DFT results

Formula; Space group; Theory; Transverse speed of sound in a polycrystal [km/s]; Elastic Debye temperature [K]
ordered BaSb0.25As0.75; P1, no. 1; PET-OMat-S (machine-learned potential); 1.659; 166.5
Rh4AlGa3Ge2; Cm, no. 8; PET-OMat-S (machine-learned potential); 2.156; 287.5
TiPtIn; P-62m, no. 189; r²SCAN; 2.290; 293.7
MnAgIn2SeS3; Cm, no. 8; MACE-MPA-0 (machine-learned potential); 1.536; 174.8